r2SCAN run on SrMn2P4 in I4/mmm finished: field gradient Vzz (Sr) = -3.21 ×10²¹ V/m², field gradient's asymmetry (Sr) = 0.00, quadrupole coupling size (Sr) = 23.7 MHz, highest NQR line (Sr) = 3.95 MHz, field gradient Vzz (Mn) = 1.96 ×10²¹ V/m², field gradient's asymmetry (Mn) = 0.81